Calculations on Mn3Co6Zn2Sb (space group P-3m1) with PET-OMat-S (machine-learned potential) yield an elastic constant C44 of 70.26 GPa.
With PBE, we obtain for rock-salt GeC (space group Fm3̄m) an elastic constant C44 of 126.9 GPa, a Poisson's ratio (Hill average) of 0.232, a longitudinal speed of sound in a polycrystal of 6.772 km/s, a transverse speed of sound in a polycrystal of 4.003 km/s and an elastic Debye temperature of 601.1 K.
With PET-MAD-S 1.6 (machine-learned potential), we obtain for Hf2Ti2C3N (space group R3m) an elastic constant C44 of 186.8 GPa.
With LAK, we obtain for δ-TiN an elastic constant C44 of 165.3 GPa, a Poisson's ratio (Hill average) of 0.223, a longitudinal speed of sound in a polycrystal of 10.01 km/s, a transverse speed of sound in a polycrystal of 5.977 km/s and an elastic Debye temperature of 921.6 K. Experimentally, TiN (Fm-3m) has a C44 of 163 GPa (cubic), a Poisson's ratio of 0.222 (ceramic, hot isostatically pressed at 180 MPa, about 99.3% dense, vibrating discs), a longitudinal speed of sound of 9.4 km/s (Brillouin scattering), a transverse speed of sound of 5.72 km/s (Brillouin scattering) and a Debye temperature of 636 K (B1, calorimetric, computed per mole of metal atoms, not per mole of all atoms, low-temperature specific heat).
Calculations on SrCaTiSnO6 (space group P4mm) with rigid-ion Morse (force field) yield an elastic constant C44 of 98.14 GPa.
Calculations on Pb₃C₂Ge (space group P3m1) with PET-MAD-S 1.6 (machine-learned potential) yield an elastic constant C44 of 25.25 GPa, a Poisson's ratio (Hill average) of 0.301, a longitudinal speed of sound in a polycrystal of 3.317 km/s, a transverse speed of sound in a polycrystal of 1.771 km/s and an elastic Debye temperature of 207.2 K.
With MACE-MPA-0 (machine-learned potential), we obtain for KCeCo2O6 (space group P4/mmm) an elastic constant C44 of 86.58 GPa, a Poisson's ratio (Hill average) of 0.309, a longitudinal speed of sound in a polycrystal of 6.214 km/s, a transverse speed of sound in a polycrystal of 3.266 km/s and an elastic Debye temperature of 485.6 K.
With MACE-MPA-0 (machine-learned potential), we obtain for YSc₅N₆ (space group P3̄m1) an elastic constant C44 of 148.2 GPa.
Calculations on MgZnGe₂O₆ (space group R3) with rigid-ion Morse (force field) yield an elastic constant C44 of 59.90 GPa, a Poisson's ratio (Hill average) of 0.296, a longitudinal speed of sound in a polycrystal of 7.431 km/s, a transverse speed of sound in a polycrystal of 4.003 km/s and an elastic Debye temperature of 621.2 K.
Calculations on ScGaAl2O6 (space group R3) with MACE-MPA-0+D3(BJ) (machine-learned potential) yield an elastic constant C44 of 97.83 GPa, a Poisson's ratio (Hill average) of 0.287, a longitudinal speed of sound in a polycrystal of 8.708 km/s, a transverse speed of sound in a polycrystal of 4.761 km/s and an elastic Debye temperature of 743.2 K.
Calculations on EuRu₂GaAs (space group I4mm) with MACE-MPA-0 (machine-learned potential) yield an elastic constant C44 of 44.10 GPa.
With MACE-MPA-0 (machine-learned potential), we obtain for Al₃P₂As (space group P3m1) (using the Ga₃P₂As cell parameters) an elastic constant C44 of 36.68 GPa.
With PBEsol, we obtain for Ru (space group Fm3̄m) an elastic constant C44 of 275.9 GPa, a Poisson's ratio (Hill average) of 0.248, a longitudinal speed of sound in a polycrystal of 7.066 km/s, a transverse speed of sound in a polycrystal of 4.091 km/s and an elastic Debye temperature of 567.4 K. When Ru (A3, P63/mmc) is measured, the Debye temperature is 580 K. When Ru (hcp, P63/mmc) is measured, the Poisson's ratio is 0.25 (298 K, annealed), the longitudinal speed of sound is 6530 m/s (293 K) and the transverse speed of sound is 3740 m/s.
Calculations on cubic perovskite BaRuO₃ with r2SCAN yield an elastic constant C44 of 93.83 GPa, a largest spin moment on one atom of 1.299 μB, a Poisson's ratio (Hill average) of 0.252, a longitudinal speed of sound in a polycrystal of 6.493 km/s, a transverse speed of sound in a polycrystal of 3.737 km/s and an elastic Debye temperature of 525.4 K.
With PBE, we obtain for Au (space group Fm-3m) an elastic constant C44 of 30.47 GPa, a Poisson's ratio (Hill average) of 0.432, a longitudinal speed of sound in a polycrystal of 3.094 km/s, a transverse speed of sound in a polycrystal of 1.071 km/s and an elastic Debye temperature of 138.8 K. Measurements on it find a C44 of 42 GPa (cubic, single crystal, 296.5 K), a Poisson's ratio of 0.4269 (cubic, 298 K), a longitudinal speed of sound of 3280 m/s, or 3.28 km/s (fcc, 293 K), a transverse speed of sound of 1.2 km/s (approximate) and a Debye temperature of 175 K (from electrical resistivity).
With PET-MAD-S 1.6 (machine-learned potential), we obtain for Cd₂PbP₂ (space group P4̄m2) an elastic constant C44 of 5.78 GPa.
Calculations on BaGe₂P₂ (space group I4/mmm) with PET-MAD-S 1.6 (machine-learned potential) yield an elastic constant C44 of 0.93 GPa.
Calculations on WCrO₆ (space group P6/mmm) with PET-OMat-S (machine-learned potential) yield an elastic constant C44 of 40.66 GPa, a Poisson's ratio (Hill average) of 0.220, a longitudinal speed of sound in a polycrystal of 6.884 km/s, a transverse speed of sound in a polycrystal of 4.124 km/s and an elastic Debye temperature of 551.1 K.
With PET-OMat-S (machine-learned potential), we obtain for Mn₆AgAlC₂ (space group P4/mmm) an elastic constant C44 of 65.27 GPa.
Calculations on InGa₂N₂Sb (space group I4̄m2) with PET-OMat-S (machine-learned potential) yield an elastic constant C44 of 20.67 GPa, a Poisson's ratio (Hill average) of 0.401, a longitudinal speed of sound in a polycrystal of 4.159 km/s, a transverse speed of sound in a polycrystal of 1.692 km/s and an elastic Debye temperature of 215.8 K.
With PET-OMAD-S (machine-learned potential), we obtain for Cd₃Hg₃S₄Se₂ (space group P3m1) an elastic constant C44 of 12.41 GPa.
With PET-OMat-S (machine-learned potential), we obtain for K₂ZrWO₆ (space group P4/mmm) an elastic constant C44 of 74.56 GPa, a Poisson's ratio (Hill average) of 0.232, a longitudinal speed of sound in a polycrystal of 7.083 km/s, a transverse speed of sound in a polycrystal of 4.184 km/s and an elastic Debye temperature of 576.0 K.
With PET-OMat-S (machine-learned potential), we obtain for GaNbC2 (space group P63mc) an elastic constant C44 of 36.60 GPa, a Poisson's ratio (Hill average) of 0.343, a longitudinal speed of sound in a polycrystal of 6.179 km/s, a transverse speed of sound in a polycrystal of 3.021 km/s and an elastic Debye temperature of 420.8 K.
Calculations on Cu₄SSeTe₂ (space group P3m1) with MACE-MPA-0 (machine-learned potential) yield an elastic constant C44 of 12.64 GPa, a Poisson's ratio (Hill average) of 0.400, a longitudinal speed of sound in a polycrystal of 3.528 km/s, a transverse speed of sound in a polycrystal of 1.439 km/s and an elastic Debye temperature of 171.9 K.